First-principles data

| crystal | symmetry | theory | formation energy [eV/atom] |
|---|---|---|---|
| In3As2Sb | I-4m2 | PET-OMat-S (machine-learned potential) | -0.18 |